crystal, space group, case, method, result
In2Al5As7, R3m, -, PET-MAD-S 1.6 (machine-learned potential), atomic volume 24.4 Å3/atom
rhombohedral SnSi₇, R3, "(0001) biaxial strain, ε = +3%", HSE06, computed VBM–CBM gap 0.00 eV
cubic BaSrAuSb, F4̄3m, -, MS2, harmonic mean of the directional hole effective masses 0.218 m_0
B19 TiPt, Pmma, +2.25% [100]/[010] shear strain, r2SCAN, min. optical phonon freq. at Γ (imag. as negative) 70.32 cm-1